DFT results

[r2SCAN+rVV10] initially clean NbN(100) after adsorption of 7.7 H atoms per nm², cell area 0.78 nm² (remark: a rebuilt layer, which a real surface needn't reach; from a provisional projection): initial mean ICOHP of intact Nb–N backbonds, surface Nb later bonded to 1 added H = -3.62 eV, back-bond strength as mean ICOHP after modification, intact Nb–N bonds of surface Nb bonded to 1 added H = -3.58 eV